formula & space group & system & functional & result \\
\hline
Li$_{2}$MgBr$_{4}$ & I$\bar{4}$2m, tetragonal & - & r2SCAN+rVV10 & theoretical density 3.09 g/cm^3; energy relative to the most stable decomposition products 56 meV/atom; atomisation energy per atom 3.24 eV per atom \\
LiNiZrN$_{2}$ & P3m1, trigonal & no spin & r²SCAN & theoretical density 5.80 g/cm^3; atomisation energy per atom 5.20 eV per atom; total DOS at the Fermi energy 0.31 per eV per atom \\
Mg$_{3}$In & Fm$\bar{3}$m, cubic & - & r²SCAN & theoretical density 3.51 g/cm^3; energy relative to the most stable decomposition products 50 meV/atom; atomisation energy per atom 1.94 eV per atom; total DOS at the Fermi energy 0.34 per eV per atom \\
PtBaO₂ & Cmcm & - & r²SCAN & theoretical density 7.80 g/cm^3; energy relative to the most stable decomposition products 47 meV/atom; atomisation energy per atom 5.14 eV per atom \\
LiCdScF6 & P-31c & - & r²SCAN & theoretical density 4.09 g/cm^3; energy relative to the most stable decomposition products 21 meV/atom; atomisation energy per atom 4.74 eV per atom \\
K$_{6}$SiO$_{4}$Br$_{2}$ & F$\bar{4}$3m, cubic & - & r2SCAN+rVV10 & theoretical density 2.53 g/cm^3; atomisation energy per atom 3.85 eV per atom \\
Y$_{2}$Ti$_{3}$MoO$_{12}$ & P2$_{1}$/c, monoclinic & - & r²SCAN & theoretical density 4.92 g/cm^3; energy relative to the most stable decomposition products 4 meV/atom \\
LiAsTe$_{2}$ & Fd$\bar{3}$m, cubic & - & r²SCAN & theoretical density 5.46 g/cm^3; energy relative to the most stable decomposition products 70 meV/atom; atomisation energy per atom 2.63 eV per atom \\
Cs$_{2}$NaTa(O$_{2}$)$_{4}$ & I$\bar{4}$2m, tetragonal & - & r²SCAN & theoretical density 4.87 g/cm^3; energy relative to the most stable decomposition products 201 meV/atom; atomisation energy per atom 4.24 eV per atom \\
RbCaRhH$_{6}$ & F$\bar{4}$3m, cubic & - & r²SCAN & theoretical density 3.38 g/cm^3; energy relative to the most stable decomposition products 42 meV/atom; atomisation energy per atom 2.95 eV per atom \\
BeAs$_{2}$ & I4$_{1}$/amd, tetragonal & - & r²SCAN & theoretical density 4.67 g/cm^3; energy relative to the most stable decomposition products 20 meV/atom; atomisation energy per atom 3.40 eV per atom; total DOS at the Fermi energy 0.01 per eV per atom \\
Cu3GaS4 & I-42m & - & r²SCAN & theoretical density 4.48 g/cm^3; energy relative to the most stable decomposition products -1 meV/atom; total DOS at the Fermi energy 0.76 per eV per atom \\
ZrPtSi & Pnma, orthorhombic & - & r²SCAN & theoretical density 10.64 g/cm^3; energy relative to the most stable decomposition products -119 meV/atom; atomisation energy per atom 6.57 eV per atom; total DOS at the Fermi energy 0.09 per eV per atom \\
LiGa$_{2}$ & Imma, orthorhombic & - & r²SCAN & theoretical density 4.73 g/cm^3; atomisation energy per atom 2.69 eV per atom; total DOS at the Fermi energy 0.215 per eV per atom \\
HfGeTe$_{3}$ & P2$_{1}$/m, monoclinic & - & r2SCAN+rVV10 & theoretical density 6.86 g/cm^3; energy relative to the most stable decomposition products 29 meV/atom; atomisation energy per atom 4.24 eV per atom; total DOS at the Fermi energy 0.07 per eV per atom \\
AsTeCl & C2/m, monoclinic & - & r2SCAN+rVV10 & theoretical density 4.92 g/cm^3; energy relative to the most stable decomposition products 33 meV/atom; atomisation energy per atom 2.67 eV per atom \\